Compound  Symmetry  Theory  Volume-normalised absorption cross-section of a small spherical particle in water over 400–700 nm [μm²/μm³]  Volume-normalised absorption cross-section of a small spherical particle in water over 700–1350 nm [μm²/μm³]
Al6PtLa2Si4  R-3m, #166  r2SCAN  12  5.5